DFT results

Within PBEsol, R-Nb2O5 in C2/m (-1% uniaxial strain along [010]) (remark: without LO-TO splitting) is found to have a highest optical phonon frequency at Γ of 816 cm-1. As measured, unstrained Nb2O5 (N, C2/m) has a highest zone-centre phonon of 995 cm⁻¹ (298 K).

SrMgZnGa2 in I-4m2 was studied in PBEsol, where its ΔE_f equals -0.35 eV/atom.

HgSiSr in No. 194 (under uniaxial strain of +2.4% in the [0001] direction, other dimensions fixed) was studied in PET-MAD-S 1.6 (machine-learned potential) (remark: without LO-TO splitting), where its highest optical phonon frequency at Γ equals 239 cm-1.

AlCo2Si in No. 225 was studied in HSE06, where its theoretical band gap equals 0.00 eV.

Cd2HgMg3S6 in No. 12 was studied in r2SCAN, where its hole effective mass m_h* harmonically averaged over directions equals 1.117 m_e.

Ti2N2O in I4/mmm was studied in PBEsol (remark: doubtful), where its hole effective mass m_h* harmonically averaged over directions equals 0.511 m_e.

Within rMS-RPBEl, Ga4MgSr in No. 187 is found to have a ΔE_f of -0.34 eV/atom.

ordered Na0.8Cs0.2I in No. 71 was studied in r²SCAN+D4, where its ΔE_f equals -1.66 eV/atom.

Within optB88-vdW, MgSe in No. 160 is found to have a volume of 26.5 A^3/atom.

wurtz-stannite Ag2CdS4Si (ε_biax = +2.4% in the (010) plane, all other strains zero) was studied in r2SCAN, where its frequency of the lowest Γ-point optical mode (negative values denote imaginary frequencies) equals 34.61 cm-1, its average high-frequency dielectric constant equals 5.699 and its long-wavelength refractive index n_∞ averaged over polarisation directions equals 2.387.

Within PBEsol, BaBr4I4Sr3 in No. 6 is found to have an electron effective mass of 0.48 m_e.

Within MACE-MPA-0 (machine-learned potential), Mn2RuC6N6 in P-31m (remark: not the ground state) is found to have a volume of 14.7 A^3/atom.